Calculated properties

| Compound | Symmetry | Functional | Reuss bulk modulus at 300 K by r2SCAN with dispersion forces [GPa] |
|---|---|---|---|
| In3AlN4 | I-42m | r2SCAN+rVV10, Reuss's bound at 300 K | 155.2 |
| ordered K1.5Na1.5Bi | P4/nmm, no. 129 | r2SCAN+rVV10, Reuss's bound at 300 K | 15.5 |